Computed values

hydroxylated α-cristobalite SiO2(101) (single silanols, 4.9 OH/nm²), band of the wag of SiH2 bonded to two O (mixed with the Si-O stretch of OH bonded to Si; one mode per cell) at the reacting site after the step O-SiH2I* + H2O → O-SiH2(OH)* + HI (earlier: SiH2I2 binds at O-H and loses I as HI), 1.6 nm² surface cell
functional: r2SCAN+rVV10
remark: not checked against measurements; the product may have lower forms
out-of-plane IR intensity per cell: 0.1 km/mol

otherwise H-covered Si(110), band of the P-H stretch of PH2 bonded to Ge (2 modes per cell) at the reacting site after the step PH3(g) → PH2* + H* (at two bonded surface atoms (bare Ge and bare Ge)), 1.3 nm² cell
functional: PBEsol
remark: not checked against measurements; the product may have lower forms
out-of-plane IR intensity per cell: 0.1 km/mol

β-Si3N4(0001) with 6.0 NH2 and 6.0 NH per nm², band of the less bonded N-H stretch of hydrogen-bonded NH2 bonded to Hf and Si (one mode per cell) at the reacting site before the step N-HfCl3* + NH3 → N-HfCl2(NH2)* + HCl (earlier: HfCl4 binds at N-H and loses Cl as HCl), 1.5 nm² cell
functional: r2SCAN+rVV10
remark: not checked against measurements
out-of-plane IR intensity per cell: 0.8 km/mol

OH-terminated amorphous InGaZnO4 (6.9 OH nm⁻²), band of the bend of OH bonded to Ga and In (the 5th highest in wavenumber of 5 such; one mode per cell) at the reacting site after the step O-SiH2(NEt2)* + H2O → O-SiH2(OH)* + HNEt2 (earlier: SiH2(NEt2)2 binds at O-H and loses NEt2 as HNEt2), 1.2 nm² surface cell
functional: rev-vdW-DF2
remark: not checked against measurements; one small patch, and a learned potential made the glass; the product may have lower forms
out-of-plane IR intensity per cell: 13 km/mol

bare Ge(100), with buckled dimers (p(2×2)), band of the antisymmetric C-H stretch of CH3 bonded to N (the lower in wavenumber of 2 such; 2 modes per cell) at the reacting site after the step Hf(NMe2)4 → Hf(NMe2)3* + NMe2*, 1.3 nm² cell
functional: rev-vdW-DF2
remark: not checked against measurements; the product may have lower forms
out-of-plane IR intensity per cell: 9.4 km/mol

bare Mo(110), band of the antisymmetric N-C stretch of CH3 bonded to N (mixed with the rock of CH3 bonded to N; one mode per cell) at the reacting site after the step SiMe3(NMe2) → SiMe3* + NMe2*, 1.1 nm² cell
functional: PBEsol
remark: not checked against measurements; the product may have lower forms
out-of-plane IR intensity per cell: 0.0 km/mol

p(2×2)-O on Ru(0001) at a quarter monolayer in hcp hollows, band of the torsion of CH3 bonded to N (3 modes per cell) at the reacting site after the step Hf(NMe2)4 → Hf(NMe2)3* + NMe2*, 1.0 nm² surface cell
functional: PBEsol
remark: not checked against measurements; the product may have lower forms
out-of-plane IR intensity per cell: 4.6 km/mol

ZrO2(001) (monoclinic, hydroxylated, 7.5 bridging OH/nm²), band of the O-H stretch of hydrogen-bonded OH bonded to two Zr (3 modes per cell) at the reacting site before the step O-H* + SiMe3(NMe2) → O-SiMe3* + HNMe2, 1.1 nm² surface cell
functional: r2SCAN+rVV10
remark: not checked against measurements
out-of-plane IR intensity per cell: 14 km/mol

AlN(10-10), with one OH on each top Al and one H on each top N, band of the bend of OH bonded to Al and Mo (mixed with the bend of NH bonded to three Al; one mode per cell) at the reacting site after the step O-H* + MoO2Cl2 → O-MoO2Cl* + HCl, 0.9 nm² cell
functional: PBEsol
remark: not checked against measurements; the product may have lower forms; rough, from few k-points
infrared band strength per cell, summed over the two in-plane axes: 340 km/mol

hydroxylated monoclinic HfO2(-111), with 2.3 terminal OH and 2.3 bridging OH per nm², band of the symmetric Hf-O stretch of OH bonded to two Hf (one mode per cell) at the reacting site after the step O-H* + MoOCl4 → O-MoOCl3* + HCl, 1.3 nm² cell
functional: PBEsol
remark: not checked against measurements; other bonds also changed, which the equation doesn't show; the product may have lower forms; less sure, as it couples to atoms that were held; rough, from few k-points
infrared band strength per cell, summed over the two in-plane axes: 35 km/mol

Rh(111) (clean), band of the Rh-O stretch of O bonded to Mo and Rh (2 modes per cell) at the reacting site before the step MoO2Cl* → MoO2* + Cl* (earlier: MoO2Cl2 dissociates at its bond to Cl), 1.0 nm² surface cell
functional: PBEsol
remark: not checked against measurements
out-of-plane IR intensity per cell: 1.2 km/mol

Ir(111) (clean), band of the symmetric N-C stretch of CH3 bonded to N (one mode per cell) at the reacting site before the step SiMe3* → SiMe2* + Me* (earlier: SiMe3(NMe2) dissociates at its bond to NMe2), 1.0 nm² surface cell
functional: r2SCAN+rVV10
remark: not checked against measurements
out-of-plane IR intensity per cell: 3.9 km/mol

hydroxylated (010) β-Ga2O3 (OH coverage: 5.8 nm⁻² terminal, 5.8 nm⁻² bridging), band of the bend of OH bonded to two Ga (mixed with the Ga-O stretch of OH bonded to Ga; the 6th highest in wavenumber of 6 such; 2 modes per cell), 1.4 nm² surface cell
functional: PBEsol
remark: not checked against measurements; rough, from few k-points
infrared band strength per cell, summed over the two in-plane axes: 600 km/mol

W(110) (clean), band of the bend of CH bonded to two C and two W (mixed with the bend of CH bonded to two C and W; the 5th highest in wavenumber of 5 such; one mode per cell) at the reacting site after the step RuCp2 → Ru(C5H5)* + C5H5*, 1.1 nm² surface cell
functional: r2SCAN+rVV10
remark: not checked against measurements; the product may have lower forms
out-of-plane IR intensity per cell: 0.0 km/mol

Cu(111) (clean), band of the skeletal bend at N bonded to two C and two Cu (mixed with the antisymmetric Cu-N stretch of N bonded to two C and two Cu; the lower in wavenumber of 2 such; one mode per cell) at the reacting site after the step SiMe3(NMe2) → SiMe3* + NMe2*, 0.9 nm² surface cell
functional: PBEsol
remark: not checked against measurements; the product may have lower forms
out-of-plane IR intensity per cell: 0.0 km/mol

hydroxyl-covered (0001) face of alpha-Al2O3 with 15.3 bridged OH groups/nm², band of the bend of OH bonded to two Al (the 2nd highest in wavenumber of 7 such; 2 modes per cell) at the reacting site before the step O-H* + (O)2MoF4* → (O)3MoF3* + HF (earlier: MoF6 binds at O-H and loses F as HF, then the grafted group loses F as HF to another O-H), 1.4 nm² surface cell
functional: rev-vdW-DF2
remark: not checked against measurements
out-of-plane IR intensity per cell: 7.1 km/mol

clean GaN(10-10), band of the antisymmetric C-H stretch of CH3 bonded to N (mixed with the symmetric C-H stretch of CH3 bonded to N; the 3rd highest in wavenumber of 3 such; one mode per cell) at the reacting site after the step Hf(NMe2)4 → Hf(NMe2)3* + NMe2*, 1.0 nm² surface cell
functional: PBEsol
remark: not checked against measurements; the product may have lower forms
out-of-plane IR intensity per cell: 5.3 km/mol

bare Co(0001), band of the skeletal bend at CH bonded to two C and Co (the higher in wavenumber of 2 such; 2 modes per cell) at the reacting site after the step aniline → NHPh* + H* (aniline dissociates at a bond to H), 0.8 nm² cell
functional: rev-vdW-DF2
remark: not checked against measurements; the product may have lower forms
out-of-plane IR intensity per cell: 0.6 km/mol

H2S/zb-ZnS(110) (one molecule per top-layer Zn, 1/3 dissociated into SH and H), band of the S-H stretch of hydrogen-bonded SH2 bonded to Zn (the higher in wavenumber of 2 such; one mode per cell) at the reacting site before the step S-H* + HfCl4 → S-HfCl3* + HCl, 1.2 nm² surface cell
functional: PBEsol
remark: not checked against measurements; rough, from few k-points
infrared band strength per cell, summed over the two in-plane axes: 1900 km/mol